DFT results

At the derived from harmonic phonons (r2SCAN+U, with PBEsol+U's Born charges) level, triclinic MoNiLi3O5 (space group P-1) shows a harmonic volumetric phonon heat capacity ρc_v at 298 K calculated with r²SCAN+U of 3.51 MJ/(m³·K).
According to derived from harmonic phonons (r2SCAN+U, with PBEsol+U's Born charges), tetragonal MnLi3OF3 (space group P4/nmm) has a harmonic volumetric phonon heat capacity ρc_v at 298 K calculated with r²SCAN+U of 3.79 MJ/(m³·K).
According to derived from harmonic phonons (r2SCAN+U, with PBE+U's Born charges), tetragonal MnNi3O4 (space group I4/mmm) has a harmonic volumetric phonon heat capacity ρc_v at 298 K calculated with r²SCAN+U of 3.55 MJ/(m³·K).
At the r2SCAN+U level, Li4WO5 (space group P-1) shows a harmonic volumetric phonon heat capacity ρc_v at 298 K calculated with r²SCAN+U of 3.45 MJ/(m³·K).
According to derived from harmonic phonons (r2SCAN+U, with PBEsol+U's Born charges), trigonal Zn2FeP2O8 (space group P-3) has a harmonic volumetric phonon heat capacity ρc_v at 298 K calculated with r²SCAN+U of 2.33 MJ/(m³·K).
According to derived from harmonic phonons (r2SCAN+U, with PBEsol+U's Born charges), monoclinic TiNiLi2O4 (space group P2/c) has a harmonic volumetric phonon heat capacity ρc_v at 298 K calculated with r²SCAN+U of 3.53 MJ/(m³·K).
At the derived from harmonic phonons (r2SCAN+U, with PBEsol+U's Born charges) level, Li2MoO3 (space group C2/m) shows a harmonic volumetric phonon heat capacity ρc_v at 298 K calculated with r²SCAN+U of 3.39 MJ/(m³·K).
At the derived from harmonic phonons (r2SCAN+U, with PBEsol+U's Born charges) level, Li2MnO2F (space group C2/m) shows a harmonic volumetric phonon heat capacity ρc_v at 298 K calculated with r²SCAN+U of 3.66 MJ/(m³·K).
At the derived from harmonic phonons (r2SCAN+U, with PBEsol+U's Born charges) level, trigonal VLi5O2F4 (space group P-3m1) shows a harmonic volumetric phonon heat capacity ρc_v at 298 K calculated with r²SCAN+U of 3.92 MJ/(m³·K).
At the derived from harmonic phonons (r2SCAN+U, with PBE+U's Born charges) level, rhombohedral chromium trifluoride (CrF3) (space group R-3c) shows a harmonic volumetric phonon heat capacity ρc_v at 298 K calculated with r²SCAN+U of 2.81 MJ/(m³·K).
According to derived from harmonic phonons (r2SCAN+U, with PBEsol+U's Born charges), NiCoO2 (space group R-3m) has a harmonic volumetric phonon heat capacity ρc_v at 298 K calculated with r²SCAN+U of 3.61 MJ/(m³·K).
At the derived from harmonic phonons (r2SCAN+U, with PBEsol+U's Born charges) level, monoclinic MoLi3O4 (space group Pc) shows a harmonic volumetric phonon heat capacity ρc_v at 298 K calculated with r²SCAN+U of 3.40 MJ/(m³·K).